Computed values

Within PET-OMat-S (machine-learned potential), Ta4V4GaGe3 in P2/m is found to have a volume of 15.3 Å³ per atom.